Calculations on Rb2PbSb4Te8 (space group P2/m) with r2SCAN meta-GGA yield an optical permittivity ε_opt of 15.92. With r2SCAN meta-GGA, we obtain for Mg3Si6P8 (space group P4332) an optical permittivity ε_opt of 8.20. With r2SCAN meta-GGA, we obtain for TlF (thallous fluoride) (space group P4/nmm, No. 129) an optical permittivity ε_opt of 4.47. With HSE06 hybrid DFT, we obtain for Y2SiO4Se (space group Pbcm, No. 57) an optical permittivity ε_opt of 4.58, a lowest zone-center optical phonon frequency of 60 cm^-1 and a maximum phonon frequency ω_max at Γ (with NAC) of 1009 cm^-1. Calculations on CaGeTe2 (space group R-3m, No. 166) with r2SCAN meta-GGA yield an optical permittivity ε_opt of 11.93, a lowest zone-center optical phonon frequency of 42 cm^-1 and a maximum phonon frequency ω_max at Γ (with NAC) of 221 cm^-1. With r2SCAN meta-GGA, we obtain for TiB2O5 (space group Amm2, No. 38) an optical permittivity ε_opt of 3.27. Calculations on SnSrLi2S4 (space group I-42m, No. 121) with r2SCAN meta-GGA yield an optical permittivity ε_opt of 4.66, a lowest zone-center optical phonon frequency of 100 cm^-1 and a maximum phonon frequency ω_max at Γ (with NAC) of 424 cm^-1. Calculations on gamma′-V2O5 (space group Pnma) with r2SCAN meta-GGA yield an optical permittivity ε_opt of 5.44, a lowest optical phonon frequency of -215 cm^-1, a maximum phonon frequency ω_max at Γ (with NAC) of 1091 cm^-1, a maximum principal refractive index n_max of 2.66 and a largest principal value of Z*(V) of 10.96 e. In experiments on V2O5 (Pmmn), the electronic permittivity is 4.